Simulation summary

* CdIn2Se4 [I-42m], at 300 K: r²SCAN+rVV10 cutoff frequency for 50% of the phonon heat transport 34 1/cm, cutoff frequency for 90% of the phonon heat transport 66 1/cm
* NiSeO3 [Pnma, no. 62], at 300 kelvin: r²SCAN+U cutoff frequency for 50% of the phonon heat transport 81 1/cm, cutoff frequency for 90% of the phonon heat transport 196 1/cm
* SrYAgTe3 [Pnma], at 300 K: r²SCAN+rVV10 cutoff frequency for 50% of the phonon heat transport 26 1/cm, cutoff frequency for 90% of the phonon heat transport 95 1/cm
* Zn2SiS4 [I-42m, no. 121], at 600 kelvin: DFT-r2SCAN cutoff frequency for 50% of the phonon heat transport 48 1/cm, cutoff frequency for 90% of the phonon heat transport 79 1/cm
* LaPaN2Te [I4mm], at 600 K: DFT-r2SCAN cutoff frequency for 50% of the phonon heat transport 79 1/cm, cutoff frequency for 90% of the phonon heat transport 428 1/cm
* Al5C3N [P6_3mc, no. 186], at 300 kelvin: DFT-r2SCAN cutoff frequency for 50% of the phonon heat transport 149 1/cm, cutoff frequency for 90% of the phonon heat transport 352 1/cm
* delafossite CuAlO2 [R-3m, no. 166], at 600 kelvin: DFT-r2SCAN cutoff frequency for 50% of the phonon heat transport 164 1/cm, cutoff frequency for 90% of the phonon heat transport 435 1/cm
* Lu(SeO3)Cl [Pnma, no. 62], at 300 kelvin: DFT-r2SCAN cutoff frequency for 50% of the phonon heat transport 45 1/cm, cutoff frequency for 90% of the phonon heat transport 135 1/cm
* KZnAs [P6_3/mmc, no. 194], at 300 kelvin: r²SCAN+rVV10 cutoff frequency for 50% of the phonon heat transport 66 1/cm, cutoff frequency for 90% of the phonon heat transport 137 1/cm
* WTeSe [C2/m, no. 12], at 300 kelvin: r²SCAN+rVV10 cutoff frequency for 50% of the phonon heat transport 47 1/cm, cutoff frequency for 90% of the phonon heat transport 101 1/cm
* BaSrMgAs2 [Cmc2_1, no. 36], at 300 kelvin: r²SCAN+rVV10 cutoff frequency for 50% of the phonon heat transport 39 1/cm, cutoff frequency for 90% of the phonon heat transport 99 1/cm
* ullmannite-type IrSbSe, at 300 kelvin: DFT-r2SCAN cutoff frequency for 50% of the phonon heat transport 58 1/cm, cutoff frequency for 90% of the phonon heat transport 114 1/cm
* Y3AgO6 [P-1, no. 2], at 600 kelvin: DFT-r2SCAN cutoff frequency for 50% of the phonon heat transport 60 1/cm, cutoff frequency for 90% of the phonon heat transport 200 1/cm
* MgHgTe2 [I-42d], at 300 K: r²SCAN+rVV10 cutoff frequency for 50% of the phonon heat transport 15 1/cm, cutoff frequency for 90% of the phonon heat transport 72 1/cm
* Cu2MoS4 [P-42m, no. 111], at 600 kelvin: r²SCAN+rVV10 cutoff frequency for 50% of the phonon heat transport 52 1/cm, cutoff frequency for 90% of the phonon heat transport 128 1/cm
* Ba3MgGeN4 [Pnna, no. 52], at 300 kelvin: DFT-r2SCAN cutoff frequency for 50% of the phonon heat transport 40 1/cm, cutoff frequency for 90% of the phonon heat transport 300 1/cm